r2SCAN meta-GGA predicts that orthorhombic RuPtCu2Al8 (#21) (-0.75% (001) biaxial strain) has a lattice parameter a of 4.967 Å, a b-axis lattice constant of 8.430 Å, a unit-cell edge length c of 8.586 Å, a mass density of 5.905 g/cm³, an average nearest-neighbor distance of 2.528 Å and a smallest first-neighbour distance of aluminum of 2.537 Å.

DFT (PBE) predicts that monoclinic YSc5N6 (#12) has a lattice parameter a of 14.14 Å, a b-axis lattice constant of 3.245 Å, a unit-cell edge length c of 6.496 Å, a mass density of 4.552 g/cm³, an average nearest-neighbor distance of 2.237 Å and a lattice angle β of the conventional cell of 103.3 degrees.

r2SCAN meta-GGA gives monoclinic Zn2SiGeP4 (#7) (+1.2% (010) biaxial strain) a lattice parameter a of 6.324 Å, a b-axis lattice constant of 6.477 Å, a unit-cell edge length c of 9.968 Å, a mass density of 3.737 g/cm³, an average nearest-neighbor distance of 2.294 Å and a smallest first-neighbour distance of germanium of 2.327 Å.

DFT (PBEsol) predicts that tetragonal Al3PSb2 (#119) has a lattice parameter a of 4.189 Å, a unit-cell edge length c of 17.74 Å, a mass density of 3.792 g/cm³ and an average nearest-neighbor distance of 2.536 Å.

r2SCAN meta-GGA gives a 2D slab of In2ClBr a lattice parameter a of 4.460 Å, an average nearest-neighbor distance of 2.870 Å, a thickness between the outermost atoms of 3.532 Å, a smallest first-neighbour distance of chlorine of 2.835 Å and a distance from chlorine to the furthest atom in its first coordination sphere of 3.230 Å.

DFT (PBEsol) gives PbHf3Se8 (Cmmm) (+0.75% uniaxial strain along [010]) a lattice parameter a of 8.998 Å, a b-axis lattice constant of 9.157 Å, a unit-cell edge length c of 7.828 Å, a mass density of 7.076 g/cm³, an average nearest-neighbor distance of 2.619 Å and a smallest first-neighbour distance of hafnium of 2.566 Å.

DFT (PBE) predicts that hcp Y (#194) (at a pressure of 2 GPa) has a lattice parameter a of 3.597 Å, a unit-cell edge length c of 5.601 Å, a mass density of 4.705 g/cm³, an average nearest-neighbor distance of 3.487 Å, a smallest first-neighbour distance of yttrium of 3.487 Å and a distance from yttrium to the furthest atom in its first coordination sphere of 3.597 Å. Measurements on Y (hex, P63/mmc) at ambient pressure find a density of 4.46 g/cm³. Measurements on Y (α, P63/mmc) at ambient pressure find a = 3.648, c = 5.732 Å (298 K).

DFT (PBE) predicts that SrGeMoO6 (P312) (-2.25% biaxial strain in the (11-20) plane) has a lattice parameter a of 5.091 Å, a unit-cell edge length c of 5.284 Å, a mass density of 4.832 g/cm³, an average nearest-neighbor distance of 1.975 Å, a smallest first-neighbour distance of molybdenum of 1.906 Å and a distance from molybdenum to the furthest atom in its first coordination sphere of 1.951 Å.

DFT (PBE) predicts that tetragonal Ti2GaAl (#123) (+3% [110] uniaxial strain) has a lattice parameter a of 2.853 Å, a unit-cell edge length c of 7.950 Å, a mass density of 4.942 g/cm³, an average nearest-neighbor distance of 2.792 Å, a smallest first-neighbour distance of titanium of 2.780 Å and a distance from titanium to the furthest atom in its first coordination sphere of 2.883 Å.

DFT (PBEsol) gives tetragonal Li4WO4 (#87) a lattice parameter a of 7.588 Å, a unit-cell edge length c of 3.230 Å, a mass density of 4.923 g/cm³, an average nearest-neighbor distance of 1.909 Å, a smallest first-neighbour distance of lithium of 1.908 Å and a distance from lithium to the furthest atom in its first coordination sphere of 2.038 Å.

DFT (PBE) gives a 2D slab of HfTaSe4 (in-plane uniaxial ε = -1%, ⊥ shortest lattice translation) a lattice parameter a of 3.624 Å, a b-axis lattice constant of 6.228 Å, an average nearest-neighbor distance of 2.627 Å, a thickness between the outermost atoms of 3.269 Å, a smallest first-neighbour distance of tantalum of 2.613 Å and a distance from tantalum to the furthest atom in its first coordination sphere of 2.628 Å.

DFT (PBEsol) predicts that Ti2SiGe (C2/m) (-3.6% biaxial strain in the (010) plane) has a lattice parameter a of 4.208 Å, a b-axis lattice constant of 3.780 Å, a unit-cell edge length c of 7.252 Å, a mass density of 5.677 g/cm³, an average nearest-neighbor distance of 2.596 Å and a smallest first-neighbour distance of germanium of 2.666 Å.

DFT (PBE) predicts that WTi2VSi4 (Pmm2) has a lattice parameter a of 3.123 Å, a b-axis lattice constant of 7.890 Å, a unit-cell edge length c of 4.699 Å, a mass density of 6.349 g/cm³, an average nearest-neighbor distance of 2.571 Å and a smallest first-neighbour distance of silicon of 2.532 Å.

DFT (PBEsol) gives a 2D slab of Bi2Sb4Te9 a lattice parameter a of 4.269 Å, a b-axis lattice constant of 22.23 Å, an average nearest-neighbor distance of 3.011 Å and a thickness between the outermost atoms of 7.462 Å.

DFT (PBEsol) predicts that rhombohedral FeScO3 (#155) (at a pressure of 4 GPa) has a lattice parameter a of 5.095 Å, a unit-cell edge length c of 13.93 Å, a mass density of 4.734 g/cm³, an average nearest-neighbor distance of 1.964 Å and a mean distance between the scandium site and the 6 closest atoms of 2.096 Å.

DFT (PBE) gives rhombohedral InGa4AsSb4 (#160) a lattice parameter a of 4.392 Å, a unit-cell edge length c of 53.91 Å, a mass density of 5.287 g/cm³, an average nearest-neighbor distance of 2.654 Å, a smallest first-neighbour distance of gallium of 2.498 Å and a distance from gallium to the furthest atom in its first coordination sphere of 2.694 Å.

DFT-LDA gives trigonal In3P2As (#156) (-0.75% (0001) biaxial strain) a lattice parameter a of 4.135 Å, a unit-cell edge length c of 10.25 Å, a mass density of 5.264 g/cm³, an average nearest-neighbor distance of 2.531 Å, a smallest first-neighbour distance of arsenic of 2.567 Å and a distance from arsenic to the furthest atom in its first coordination sphere of 2.600 Å.

DFT (PBEsol) predicts that monoclinic Mg3CdZn4O8 (#6) (-1% [001] uniaxial strain) has a lattice parameter a of 5.687 Å, a b-axis lattice constant of 3.266 Å, a unit-cell edge length c of 10.76 Å, a mass density of 4.842 g/cm³, an average nearest-neighbor distance of 1.976 Å and a smallest first-neighbour distance of magnesium of 1.952 Å.

DFT (PBE) predicts that cubic Au4PbBi (#216) has a lattice parameter a of 8.122 Å, a mass density of 14.93 g/cm³, an average nearest-neighbor distance of 3.036 Å, a smallest first-neighbour distance of gold of 2.870 Å and a distance from gold to the furthest atom in its first coordination sphere of 2.873 Å.

DFT (PBE) gives hexagonal Li2Fe3TeO8 (#186) a lattice parameter a of 5.956 Å, a unit-cell edge length c of 9.885 Å, a mass density of 4.779 g/cm³, an average nearest-neighbor distance of 1.965 Å, a smallest first-neighbour distance of oxygen of 1.842 Å and a distance from oxygen to the furthest atom in its first coordination sphere of 2.124 Å.

DFT (PBEsol) predicts that NaHZnSiO4 (P212121) (+1.5% biaxial strain in the (100) plane) has a lattice parameter a of 5.111 Å, a b-axis lattice constant of 7.774 Å, a unit-cell edge length c of 9.475 Å, a mass density of 3.201 g/cm³, an average nearest-neighbor distance of 1.609 Å and a smallest first-neighbour distance of sodium of 2.447 Å.

DFT (PBEsol) predicts that Ge5SiN8 (F-43m) has a lattice parameter a of 8.153 Å, a mass density of 6.168 g/cm³, an average nearest-neighbor distance of 1.884 Å, a smallest first-neighbour distance of nitrogen of 1.815 Å and a distance from nitrogen to the furthest atom in its first coordination sphere of 2.010 Å.

r2SCAN+D3(BJ) gives trigonal Sn4S7Te (#156) (-1.5% (0001) biaxial strain) a lattice parameter a of 3.649 Å, a unit-cell edge length c of 24.53 Å, a mass density of 4.854 g/cm³, an average nearest-neighbor distance of 2.592 Å, a smallest first-neighbour distance of tellurium of 2.877 Å and a distance from tellurium to the furthest atom in its first coordination sphere of 2.877 Å.

DFT (PBEsol) predicts that monoclinic HfZrCN (#6) (-1% [010] uniaxial strain) has a lattice parameter a of 5.622 Å, a b-axis lattice constant of 3.211 Å, a unit-cell edge length c of 10.78 Å, a mass density of 10.25 g/cm³, an average nearest-neighbor distance of 2.266 Å and a smallest first-neighbour distance of carbon of 2.264 Å.